Calculated properties

| compound | system | method | remark | result |
|---|---|---|---|---|
| Al atom adsorbed on Al-terminated C15-Al₂Sc(111) | most stable termination, unreconstructed | r2SCAN + transition-state theory with r2SCAN vibrations | this method missed its lab check on pure metals' adatoms; uses lower magnetic states in which it wasn't relaxed | log10 D_defect (cm²/s) at 300 °C -10.4; log10 of the surface mass-transport diffusivity δD (cm³/s) at 100 °C, stoichiometric crystal -33.3; log10 of the surface mass-transport diffusivity δD (cm³/s) at 300 °C, stoichiometric crystal -24.9; log10 of the surface mass-transport diffusivity δD (cm³/s) at 400 °C, stoichiometric crystal -22.6 |
| isolated system of one neutral carbon atom and one neutral argon atom | lowest-lying state found, rV(r)/(Z_1Z_2) in atomic units | scalar-relativistic r2SCAN | not checked against measurements | Coulomb screening function at an internuclear distance of 2.4 Å -7.88e-05 |
| PF2 adsorbed on Rh(211) | - | rev-vdW-DF2 | - | nearest-neighbour P_ads–Rh_surf distance 2.20 angstrom; d_F–P of the adsorbed species 1.59 angstrom |
| gaseous FeCpH | name: (cyclopentadienyl)hydridoiron | r2SCAN-D4//ωB97X-D3(BJ) | not checked against measurements | ionisation energy (vertical) 7.82 eV; first adiabatic ionization energy (cation relaxes to a rearranged structure) 7.79 eV; EA (vertical) 0.79 eV; adiabatic electron affinity 0.84 eV; vertical detachment energy of the anion 0.86 eV |
| isolated system of one neutral silver atom and one neutral mercury atom | ΔE = E_pair − ΣE_atom, lowest electronic state identified | scalar-relativistic ωB97M-V | not checked against measurements | pair potential V(r) at r = 1.5 Å 38.73 eV; pair potential V(r) at r = 1.6 Å 25.19 eV; pair potential V(r) at r = 1.8 Å 10.35 eV; pair potential V(r) at r = 2 Å 3.953 eV; pair potential V(r) at r = 2.2 Å 1.260 eV; pair potential V(r) at r = 2.4 Å 0.187 eV |
| gaseous SiHCl2NHN(CH3)2 | - | ωB97X-D3(BJ) | - | molecular dipole moment 3.15 D |
| gas-phase reaction Si(CH3)3(N(CH3)2) + SiH(OSiH3)3 → SiH(CH3)3 + Si(OSiH3)3(N(CH3)2) | second reactant: a molecular model of a hydride; surface modeled: silica | PW6B95-D3(BJ)//ωB97X-D3(BJ) | not checked against measurements | ΔrH(298 K) -19.8 kJ mol⁻¹ |
| uncovered (111) face of iridium | C atom (in CH3Cl2Si; bonded to 3 H and Si) of reacted SiMeCl3 (split into CH3Cl2Si (on Ir) and Cl (on Ir)), surface concentration Γ = 0.98 nm⁻² | r2SCAN ΔSCF on r2SCAN+rVV10 geometries | its lab check passed, but had no case like this; other products may be lower | EB(C 1s) (EF = 0, calibrated to one experimental line) 283.56 eV |